{"compound": "(100)-oriented V2Pd surface", "space_group": "P4/nmm, tetragonal", "system": "7.4 Å slab", "method": "LDA", "remark": "doubtful: it includes the strain energy of another functional's geometry", "surface energy per unit area [J m-2]": 3.09}
{"compound": "(100)-oriented InSb surface", "space_group": "P42/mnm, tetragonal", "system": "11.9 Å slab", "method": "GAM", "remark": "doubtful: it includes the strain energy of another functional's geometry", "surface energy per unit area [J m-2]": 0.18}